Computed values

La₂NaS₆Ta in P2₁/c, No. 14 | PBEsol | me*: 0.69 m₀
Mg2GeSiN4 in I-4 | r²SCAN+D3(BJ)-ATM | me*: 0.36 m₀
barium hexafluoropalladate in Fm-3m, No. 225 | PBEsol (remark: doubtful) | me*: 1.13 m₀
Cd₂MgS₂Se₂Zn in Pm, No. 6 | PBEsol | me*: 0.13 m₀
Ag₃GaIn₂O₆ in C2/m, No. 12 | TASK | me*: 0.35 m₀
Br₆CsHgY in P312, No. 149 | PBEsol | me*: 0.65 m₀
Sr4SnSi2GeO12 in P1 | HLE16 | me*: 1.14 m₀
aluminum monoxycarbide in I-42d, No. 122 | r2SCAN | me*: 0.38 m₀
AsCuLi₂S₄ in I-42m, No. 121 | PBEsol+D3+SOC | me*: 0.42 m₀
Al₇As₃P₂Sb₂ in R3m, No. 160 | r2SCAN | me*: 0.35 m₀
LaLuO3 in P-6m2 | r²SCAN+D3(BJ) | me*: 0.53 m₀
As₄KRb₃Sr₄ in I4mm, No. 107 | r²SCAN+SOC | me*: 0.25 m₀
barium hexafluoroplatinate in R-3m, No. 166 | LDA | me*: 1.35 m₀
GeO₄Pt in I4₁md, No. 109 | PBEsol | me*: 0.44 m₀
CaCdSe₇Zn₅ in R3m, No. 160 | HSE06 | me*: 0.15 m₀
As₂GeMg₂P₂Pb in C2, No. 5 | LDA | me*: 0.08 m₀
CdHgMg₂Se₄ in Pm, No. 6 | MN15-L | me*: 0.17 m₀
BGa₂P₃ in Imm2, No. 44 | HSE06 | me*: 0.33 m₀
ordered SnSe₁.₇₅S₀.₂₅ in R3m, No. 160 | PBEsol+D3(BJ) | me*: 0.33 m₀
Be2SnGeSb2As2 in C2 | HISS | me*: 0.19 m₀
AsNa₂PRb₄ in P-6m2, No. 187 | LDA (remark: doubtful: the gap is so narrow that the bands may be inverted) | me*: 0.11 m₀
HgS₂Te₄Zn₅ in P3m1, No. 156 | HSE06 | me*: 0.12 m₀
RbNa2BiBr6 in R3 | r²SCAN+D3(BJ)-ATM | me*: 1.26 m₀
Cu₃KO₂ in P2, No. 3 | N12 | me*: 1.02 m₀
ordered Zn₀.₈Cd₀.₂S in I-4m2, No. 119 | r2SCAN | me*: 0.19 m₀
Cs2PdTe2 in Immm | PBEsol | me*: 0.61 m₀
AgAu₃Fr₄S₄ in C2/m, No. 12 | PBEsol | me*: 0.38 m₀
FrInS₂ in C2/c, No. 15 | HSE06 (remark: doubtful: it relaxed to a cell whose proportions differ from the given one's by over 8%) | me*: 0.30 m₀
Tl2TeS4 in I4/m | mBJ | me*: 0.50 m₀
CdHf₂MgO₆ in Amm2, No. 38 | r²SCAN+D3(BJ) | me*: 0.45 m₀
AsBeGeP in I2₁2₁2₁, No. 24 | optPBE-vdW | me*: 0.33 m₀
IMgO₆Tl in P312, No. 149 | HLE17 | me*: 0.26 m₀